Calculated properties

## Ru(0001) surface with a 1/4 ML p(2×2) oxygen adlayer in hcp hollow sites, surface Ru atom (bonded to 9 Ru, and to C of the adsorbate; 1.2 Å below the adsorbate-free surface's top heavy atom; one of 2 alike) beside intact adsorbed NiCp2, coverage 0.99 per nm²
r2SCAN on r2SCAN+rVV10 geometries results
remark: partly dissociated, with a bond stretched by over 18%
Bader charge on Ru in the ground state: 0.11 e
Bader charge of Ru with the core hole (hole charge included): -0.20 e